At the r2SCAN level, SnZnSr2O5 [Cmc21] shows a d_NN(Zn–O) of 1.88 Å, a d_NN(Sn–O) of 2.03 Å and a d_NN(Sr–O) of 2.46 Å.
At the r2SCAN level, Cu4Mo5O17 [P-1] shows a d_NN(Mo–O) of 1.72 Å and a d_NN(Cu–O) of 1.94 Å.
At the r²SCAN+rVV10 level, Sn(NH2)2F2 [C2/m] shows a d_NN(N–H) of 1.02 Å, a d_NN(H–F) of 1.84 Å and a d_NN(Sn–F) of 2.01 Å.
According to r2SCAN, InNaO2 [R-3m] has a d_NN(In–O) of 2.20 Å and a d_NN(Na–O) of 2.43 Å.
According to r2SCAN, Li2O2 [P-62m] has a first-neighbor distance r(O–O) of 1.50 Å and a d_NN(Li–O) of 1.98 Å.
According to r2SCAN, Ca3SiO [Imma] has a d_NN(Ca–O) of 2.36 Å and a d_NN(Ca–Si) of 3.09 Å.
At the r²SCAN+rVV10 level, NiCs2P2S6 [P21/c] shows a d_NN(P–S) of 2.01 Å, a d_NN(Ni–S) of 2.46 Å and a d_NN(Cs–S) of 3.56 Å.
At the r2SCAN level, orthorhombic BaSi2O5 shows a d_NN(Si–O) of 1.58 Å and a d_NN(Ba–O) of 2.60 Å.